Ca2Al2O5 [Ima2], Pr on Ca's site, in the growth that favours it most; r2SCAN with HSE06 band edges; formation energy with Fermi level at valence band top (charge +1) -3.06 eV; formation energy with Fermi level at valence band top (charge -1) 6.33 eV; formation energy with Fermi level at valence band top (charge -2) 11.53 eV; formation energy with Fermi level at valence band top (charge -3) 16.92 eV
Zr6O (zirconium oxide) [P-31m], (2-1-11) surface plane, terminated by 3 Zr, with O beneath; r²SCAN; tensile surface stress averaged over directions 1.7 N/m